DFT (r2SCAN) gives orthorhombic Ba2AuSb (Amm2, #38) an average volume per atom of 37.1 Å3/atom.

DFT-PBEsol predicts that trigonal Hf3C2O (P-3m1, #164) has an elastic constant C33 of 376.1 GPa, an elastic constant C44 of 131.1 GPa, a Poisson's ratio (Hill) of 0.247, a longitudinal acoustic velocity (polycrystalline average) of 5.570 km/s, a transverse elastic wave velocity in the polycrystal of 3.227 km/s and a Debye temperature derived from elastic moduli of 464.1 K.

hybrid DFT (HSE06) gives VMoN2 (P-3m1) a density of states N(E) averaged over approximately E_F ± 0.2 eV of 0.391 states/eV per atom and a mean Fermi speed of 5.800 10⁵ m/s.

DFT (LDA) gives FeNbF6 (Fm-3m) (+1% biaxial strain in the (001) plane) a density of states N(E) averaged over approximately E_F ± 0.2 eV of 0.564 states/eV per atom, a near-E_F spin polarization of -99.99 %, a largest on-site spin moment of 3.533 μ_B, a strain energy E_s of 2.484 meV/atom and a ⟨σ_∥⟩ (tension positive) of 2.571 GPa.

DFT-PBEsol predicts that K2SrSnTe4 (I-42m) has a conduction-band effective mass of 0.34 m_e.

HSE06+D3(BJ) predicts that tetragonal Hf3Te2 (I4/mmm, #139) ((001) plane strained biaxially by -0.75%) (remark: without LO-TO splitting) has a top zone-centre optical mode of 182 1/cm.

hybrid DFT (HSE06) predicts that triclinic Be2Zn3CdSe4Te2 (P1, #1) has an average volume per atom of 23.6 Å3/atom.

hybrid DFT (HSE06) predicts that cubic HfZrZn2 (Fm-3m, #225) has a formation enthalpy of -0.24 eV/atom.

rVV10 gives monoclinic HfZr2S4Se2 (Cm, #8) an average volume per atom of 24.0 Å3/atom.

DFT-PBEsol gives rhombohedral Ag8SF6 (R-3, #148) ((10-10) plane strained biaxially by +0.5%) a lowest optical phonon frequency at Γ (imaginary shown as negative) of 29.48 1/cm.

GW (G0W0 from HSE06) predicts that Ca4SeSF4 (C2/m) has a computed band-gap energy of 5.48 eV.

vdW-DF3-opt1 gives cubic Ba2ZnSeO6 (Fm-3m, #225) (remark: without LO-TO splitting) a top zone-centre optical mode of 591 1/cm.

OFR2 predicts that A15 Nb3Au (+3% biaxial strain parallel to (111), zero out-of-plane strain) has a density of states N(E) averaged over approximately E_F ± 0.2 eV of 1.505 states/eV per atom, a strain energy E_s of 37.46 meV/atom and a ⟨σ_∥⟩ (tension positive) of 10.97 GPa.

r²SCAN+D3(BJ) gives rhombohedral GeSbTe3 (R-3, #148) a formation enthalpy of -0.11 eV/atom.

DFT (r2SCAN) gives PtAg (P-6m2) a formation enthalpy of -0.07 eV/atom.

MACE-MPA-0 (machine-learned potential) gives tetragonal BaLa2O2 (I4/mmm, #139) an average volume per atom of 33.6 Å3/atom.

DFT-PBEsol predicts that cubic MgCuIn (F-43m, #216) has an electron-phonon resistivity at 300 K of 4.6 μΩ·cm.

PET-OMat-S (machine-learned potential) predicts that tetragonal AuNi2Zn (I-4m2, #119) has a formation enthalpy of -0.10 eV/atom.

SevenNet-0 (machine-learned potential) predicts that tetragonal GaB2N2P (I-4m2, #119) (remark: doubtful: it relaxed to a cell whose proportions differ from the given one's by over 8%) has an average volume per atom of 9.5 Å3/atom.

DFT-PBEsol gives triclinic CuAgZnSiSTe3 (P1, #1) (remark: doubtful: the gap is so narrow that the bands may be inverted) a conduction-band effective mass of 0.08 m_e.

DFT (r2SCAN) gives cubic HfSe (F-43m, #216) a mass density of 8.165 g/cm³, an average nearest-neighbor distance of 2.572 Å, an a-axis length of 5.939 Å and a min. NN distance for Hf of 2.572 Å.

rVV10 predicts that rhombohedral SnGeO3 (R3, #146) has a direction-averaged hole mass m_h (harmonic mean) of 1.079 m_e, an isotropic shear modulus μ (Hill approximation) of 23.55 GPa, a Hill Young's modulus E_H of 60.20 GPa, a highest Gamma-point phonon wavenumber of the calculated cell of 609.6 1/cm, an E_mix (ref. Sn2O3 and Ge2O3, both R-3) of 14.77 meV/atom and a Poisson's ratio (Hill) of 0.278.

hybrid DFT (HSE06) gives hexagonal LiBa2AgP2 (P-6m2, #187) a conduction-band effective mass of 0.43 m_e.

hybrid DFT (HSE06) gives trigonal Ti3W3Al2C4 (P3m1, #156) (remark: doubtful: it includes the strain energy of another functional's geometry) a formation enthalpy of -0.58 eV/atom.